Computed values

GaN (P63mc) with Sn on 6.25% of the N sites (2.7×10²¹ cm⁻³) (periodic array of neutral dopants, at the undoped r2SCAN lattice, no spin-orbit coupling) was studied in DFT-r2SCAN (remark: not checked against measurements), where its theoretical mean position of the third-lowest in-gap impurity band in the majority-spin channel above Ev equals 2.22 eV, its theoretical bottom of the third-lowest majority-spin impurity band in the gap (above the valence band edge) equals 1.44 eV, its theoretical top of the third-lowest majority-spin impurity band in the gap (above the valence band edge) equals 2.88 eV, its filling fraction of the third-lowest majority-spin impurity band inside the gap equals 78 %, its share on Sn of the third-lowest majority-spin impurity band in the gap equals 36 % and its share on Sn's neighbors of the third-lowest majority-spin impurity band in the gap equals 27 %.